{"compound": "reaction Ir(MeCp)(cod)* + O* → Ir(cod)* + cyclo[C(CH3)(O)CHCHCHCH]* on Ir(111) precovered with 5.0 O per nm²", "system": "1.61 nm² cell, cod: 1,5-cyclooctadiene", "method": "harmonic transition-state theory on rev-vdW-DF2", "remark": "this method missed its lab check on clean surfaces' barriers; the barrier may be too high, as the path starts above the reactants' lowest state; the path may rise further; only an estimate, as no saddle converged; may be too fast, as any rise to the separated fragments isn't counted", "log10 of the forward rate constant in s⁻¹ (200 °C, per site at unit coverages)": -11.9, "log10 of the forward rate constant in s⁻¹ (300 °C, per site at unit coverages)": -7.5, "log10 of the forward rate constant in s⁻¹ (400 °C, per site at unit coverages)": -4.5}
{"compound": "reaction RhCp(CO)* → Rh(Cp)* + CO* on Rh(111)", "method": "harmonic transition-state theory on rev-vdW-DF2", "remark": "this method missed its lab check on barriers; an adsorbate's ring lies on the surface, and has nearly left its metal", "log10 of the forward rate constant in s⁻¹ (200 °C)": 10.4, "log10 of the forward rate constant in s⁻¹ (300 °C)": 11.0, "log10 of the forward rate constant in s⁻¹ (400 °C)": 11.4}